Computed values

Task: estimate the rev-vdW-DF2//r2SCAN+rVV10 result for the reaction O-H* + In(NMe2)3 → O-In(NMe2)2* + HNMe2 (first ligand exchange) on (101)-oriented alpha-cristobalite SiO2 with a silanol number of 4.9 OH/nm2 (all single silanols) (cell area 1.63 nm²) (remark: not checked against measurements; other bonds change too).
Answer: ΔE from infinitely separated reactants to infinitely separated products -2.26 eV, energy of the adsorbed products relative to the separated reactants, prior to desorption -3.18 eV and energy required to desorb the gaseous product 0.92 eV